LaY3Co8P8 (space group P4/mmm) was studied in DFT-r2SCAN, where its EF-referenced center of mass of the occupied Co 3d partial DOS equals -2.31 eV, its electron occupation of the 3p subshell per phosphorus atom equals 3.7 and its EF-referenced center of mass of the occupied P 3p partial DOS equals -5.02 eV.
Within r²SCAN+rVV10, HgSnSe (space group Cmme, #67) is found to have an EF-referenced center of mass of the occupied Se 4p partial DOS of -3.49 eV.
Within r²SCAN+rVV10, KAgPaSe₄ (space group P2₁/m, #11) is found to have an EF-referenced center of mass of the occupied Pa 5f partial DOS of -1.88 eV, an electron occupation of the 4p subshell per selenium atom of 4.4 and an EF-referenced center of mass of the occupied Se 4p partial DOS of -3.02 eV.
Na2Mn2USe6 (space group C2/m) was studied in r²SCAN+rVV10, where its EF-referenced center of mass of the occupied Se 4p partial DOS equals -2.69 eV.
Fe4SnAs12 (space group Im-3) was studied in DFT-r2SCAN, where its EF-referenced center of mass of the occupied As 4s partial DOS equals -10.97 eV, its electron occupation of the 4p subshell per arsenic atom equals 3.4 and its EF-referenced center of mass of the occupied As 4p partial DOS equals -3.56 eV.
RbCeCuBr₆ (space group P-1, #2) was studied in r²SCAN+rVV10, where its EF-referenced center of mass of the occupied Cu 3d partial DOS equals -2.26 eV, its electron occupation of the 4p subshell per bromine atom equals 5.4 and its EF-referenced center of mass of the occupied Br 4p partial DOS equals -2.64 eV.
Within DFT-r2SCAN, Ti₃NbC₂As₂ (space group P3m1, #156) is found to have an EF-referenced center of mass of the occupied As 4s partial DOS of -11.26 eV, an electron occupation of the 4p subshell per arsenic atom of 3.7 and an EF-referenced center of mass of the occupied As 4p partial DOS of -3.36 eV.
Within DFT-r2SCAN, La5Pb3As (space group P63/mcm) is found to have an EF-referenced center of mass of the occupied Pb 6p partial DOS of -1.32 eV, an electron occupation of the 4s subshell per arsenic atom of 1.4, an EF-referenced center of mass of the occupied As 4s partial DOS of -10.23 eV, an electron occupation of the 4p subshell per arsenic atom of 3.6 and an EF-referenced center of mass of the occupied As 4p partial DOS of -2.39 eV.
Within r²SCAN+rVV10, ordered Rb₁.₅Li₀.₅USe₃ (space group C2/m, #12) is found to have an EF-referenced center of mass of the occupied Se 4p partial DOS of -2.65 eV.
Cu₂AsTeSe₂ (space group Cmc2₁, #36) was studied in DFT-r2SCAN, where its EF-referenced center of mass of the occupied Te 5s partial DOS equals -11.30 eV, its electron occupation of the 5p subshell per tellurium atom equals 4.3, its EF-referenced center of mass of the occupied Te 5p partial DOS equals -2.80 eV, its electron occupation of the 4p subshell per selenium atom equals 4.6 and its EF-referenced center of mass of the occupied Se 4p partial DOS equals -3.61 eV.
Within r²SCAN+rVV10, telluronevskite (Bi3TeSe2) (space group P-3m1) is found to have an EF-referenced center of mass of the occupied Te 5p partial DOS of -2.97 eV, an electron occupation of the 4p subshell per selenium atom of 4.5 and an EF-referenced center of mass of the occupied Se 4p partial DOS of -3.15 eV.
Within DFT-r2SCAN, Hf₄GeAs₇ (space group Pm, #6) is found to have an EF-referenced center of mass of the occupied As 4s partial DOS of -11.11 eV, an electron occupation of the 4p subshell per arsenic atom of 3.5 and an EF-referenced center of mass of the occupied As 4p partial DOS of -3.44 eV.
KLi3U2Se6 (space group C2/m) was studied in r²SCAN+rVV10, where its EF-referenced center of mass of the occupied Se 4p partial DOS equals -2.67 eV.
Within r²SCAN+rVV10, PuAs (space group Fm-3m) is found to have an EF-referenced center of mass of the occupied As 4p partial DOS of -2.29 eV.
Within r²SCAN+rVV10, La₄Mn₃Sb₈ (space group I-42m, #121) is found to have an EF-referenced center of mass of the occupied Sb 5s partial DOS of -9.58 eV, an electron occupation of the 5p subshell per antimony atom of 3.6 and an EF-referenced center of mass of the occupied Sb 5p partial DOS of -2.88 eV.
La₂Ni₃PtP₄ (space group P-4m2, #115) was studied in DFT-r2SCAN, where its EF-referenced center of mass of the occupied Pt 5d partial DOS equals -4.18 eV, its electron occupation of the 3p subshell per phosphorus atom equals 3.6 and its EF-referenced center of mass of the occupied P 3p partial DOS equals -4.44 eV.
Within r²SCAN+rVV10, Y₆AsTe₃S₂ (space group C2/m, #12) is found to have an EF-referenced center of mass of the occupied Te 5s partial DOS of -12.49 eV, an electron occupation of the 5p subshell per tellurium atom of 4.6, an EF-referenced center of mass of the occupied Te 5p partial DOS of -4.07 eV, an electron occupation of the 3p subshell per sulfur atom of 4.6 and an EF-referenced center of mass of the occupied S 3p partial DOS of -5.56 eV.
Within DFT-r2SCAN, Y₃AsSe₂ (space group P-3m1, #164) is found to have an EF-referenced center of mass of the occupied Se 4p partial DOS of -5.21 eV.
Within r²SCAN+U, Rb₃Pu₂Br₈ (space group C2/m, #12) is found to have an EF-referenced center of mass of the occupied Br 4p partial DOS of -4.12 eV.
Within DFT-r2SCAN, HfVCAs (space group P-3m1, #164) is found to have an EF-referenced center of mass of the occupied As 4s partial DOS of -11.72 eV, an electron occupation of the 4p subshell per arsenic atom of 3.6 and an EF-referenced center of mass of the occupied As 4p partial DOS of -3.83 eV.
Within r²SCAN+rVV10, K₃In₂Bi₂ (space group Immm, #71) is found to have an EF-referenced center of mass of the occupied Bi 6s partial DOS of -10.84 eV, an electron occupation of the 6p subshell per bismuth atom of 3.9 and an EF-referenced center of mass of the occupied Bi 6p partial DOS of -1.98 eV.
Within DFT-r2SCAN, ZrSnSb (space group P4/nmm) is found to have an EF-referenced center of mass of the occupied Sb 5s partial DOS of -9.06 eV, an electron occupation of the 5p subshell per antimony atom of 3.5 and an EF-referenced center of mass of the occupied Sb 5p partial DOS of -2.42 eV.
GaTi₅S₈ (space group Cm, #8) was studied in DFT-r2SCAN, where its EF-referenced center of mass of the occupied S 3p partial DOS equals -4.15 eV.
YCoAs₂ (space group P4/nmm, #129) was studied in DFT-r2SCAN, where its EF-referenced center of mass of the occupied As 4p partial DOS equals -3.80 eV.